Computed values

| compound | symmetry | method | undoped conductivity over relaxation time (best conducting, 900 K) [×10¹⁸ per Ω m s] | undoped conductivity over relaxation time (second, 900 K) [×10¹⁸ per Ω m s] | undoped conductivity over relaxation time (third, 900 K) [×10¹⁸ per Ω m s] |
|---|---|---|---|---|---|
| Ba3Al2P4 | C2/c | r2SCAN + spin-orbit coupling | 0.0021 | 0.0011 | 0.00094 |